Simulation summary

rutile (TiO2), substitutional Mn on the Ti site (Mn_{Ti}), charge -2, spin 5/2, about D2h symmetry, nucleus: Ti with 6 O at 1.87 to 1.99 Å, 3.56 Å from the atom with the most spin, mean of 4 alike by PBEsol on HSE06 geometries (remark: hardly checked against measurements for such a metal) → isotropic hyperfine parameter a for ⁴⁷Ti 0.42 MHz, axial component of the ⁴⁷Ti hyperfine tensor, (A∥ − a_iso)/2 -0.18 MHz